Computed values

crystal, symmetry, system, method, remark, result
β-silicon nitride, -, "Ti_{Si}, charge -1, spin 1/2, about Cs symmetry, nucleus: N with 2 Si at 1.67 to 1.68 Å and 1 Ti at 1.93 Å, 1.93 Å from the atom with the most spin, mean of 2 alike", HSE06 hybrid DFT, -, l = 1 component of the spin population in the atom's PAW sphere -0.007 electrons
a free-standing (101) film of 3 cation layers cut from anatase (I41/amd) TiO2, -, bare, HSE06 on r²SCAN+rVV10 geometries, not checked against measurements; these methods wrongly put other TiO2 phases below rutile, relative energy with respect to the bulk rutile phase (P42/mnm) 136.2 meV per cation; parent-crystal energy referenced to the bulk P42/mnm rutile phase -91.7 meV per cation
tungsten disilicide (WSi₂), "I4/mmm, tetragonal", "free-standing 0.68 nm thick (110) film, 3 atomic planes, ordered array of 5.6 Cl adatoms per nm² on the upper surface, at 300 K, current flow in the [11̄1̄] direction", r2SCAN meta-GGA, "not checked against measurements; magnetic here, unlike the bulk, perhaps spuriously", Sharvin conductance per unit width 4.18 G₀/nm; area-normalized ballistic conductance 0.475 ×10¹⁵ S/m²; conductance per unit cross section relative to bulk in the ballistic limit 3.12; σ/σ_bulk in the constant relaxation time approximation with τ = τ_bulk 1.52; percentage of ballistic conductance carried by majority-spin electrons 50 %; ballistic conductance normalised by that of the bare film for the same transport direction 0.589
interstitial H in amorphous In-Ga-Zn oxide (In:Ga:Zn = 3:1:1), -, 168-atom sample no. 2, HSE06 + transition-state theory with r²SCAN prefactors, "a learned potential made the glass; the activation energy is too high, to judge by measurements; the highest saddle's energy is only estimated", "activation energy of the defect's diffusivity at charge +1, 100 to 400 °C 1.30 eV; log10 of the pre-exponential factor of the diffusion coefficient in cm²/s, q = +1, from 100 to 400 °C -1.0"
diffusion of the Ni vacancy along the Σ7 (321)[-111] symmetric tilt grain boundary in CsCl-type NiAl, -, -, RPBE, not checked against measurements, "E_m along [1̄11] 1.48 eV; E_m along [14̄5] 1.48 eV; minimum migration barrier over directions, relative to the bulk value -0.90 eV; migration barrier in the easiest direction minus the bulk's, plus the segregation energy -0.94 eV"
gas-phase reaction TaF4(OEt) → TaHF4 + MeCHO, -, -, r²SCAN-D4//PBE0-D3(BJ), not checked against measurements; the saddle lies below the separated products, enthalpy of activation at 298 K (one step) 185.5 kJ mol⁻¹
an O vacancy in amorphous InGaZnO4 (cooled at 3 K/ps), -, "168-atom sample no. 5, Fermi level at the conduction band minimum, against ½O2", HSE06 hybrid DFT, a learned potential made the glass; not checked against measurements, "formation plus migration energy for long-range diffusion, from the lowest-energy site, charge state +2 3.75 eV"
an O vacancy near the interface of monoclinic HfO2(001) on amorphous SiO2, -, "4.6 Å into the amorphous SiO2 from interface 2, at a site bonded to 2 Si", HSE06 hybrid DFT, one site in one model; not converged with the cell's size; this method missed its lab check, CTL (+2/0) relative to the m-HfO₂ VBM 1.64 eV; (+2/0) defect level below E_C of monoclinic HfO₂ 4.04 eV; Fermi level above the amorphous SiO₂ VBM at which charge states +2 and 0 have equal formation energy 2.24 eV; trap level (+2/0) below E_C of a-SiO₂ 5.23 eV
rhenium (Re), "P6₃/mmc, hexagonal", "copper diffusion via vacancies, substituting for Re, as a complex with a vacant Re site", r2SCAN meta-GGA, not checked against measurements, activation energy for migration in three dimensions 1.76 eV; energy of the highest solute–vacancy exchange transition state above the lowest-energy solute–vacancy pair 1.66 eV; solute–vacancy binding energy (positive = attractive) 0.09 eV
Cu on W's site in amorphous W50Si20N30, -, mean over sites, r2SCAN meta-GGA, not checked against measurements; a learned potential made the glass; the glass settled further at some sites; some hops differ from the host atom's; sites were chosen for an easy hop of the host's atom, "binding energy to a neighboring W vacancy (positive = attractive) 0.46 eV; vacancy-assisted diffusion activation energy measured from the W self-diffusion value (difference of migration barriers, less the binding to the vacancy) -1.53 eV"
adsorbed HI on bare Rh(111), -, "adsorbed without dissociation, 1.01/nm²", r²SCAN+rVV10, "this method missed its lab check; at best metastable, as a reacted form is lower in r2SCAN+rVV10", adsorption energy (negative if bound) -0.97 eV
diamond cubic Si, Fd-3m, "interstitial H, charge +1", r2SCAN meta-GGA, such values missed their lab check; one k-point can split like atoms by about 0.3 eV; the frozen core may make Si's shifts 10 to 20% too large, "ΔE_B(Si 2p) relative to the perfect crystal (initial state, mean of 2 atoms 1.6 Å from the defect centre) 1.02 eV; ΔE_B(Si 2p) relative to the perfect crystal (initial state, mean of 6 atoms 3.1 Å from the defect centre) 0.38 eV; ΔE_B(Si 2p) relative to the perfect crystal (initial state, mean of 7 atoms 4.0 Å from the defect centre) 0.31 eV"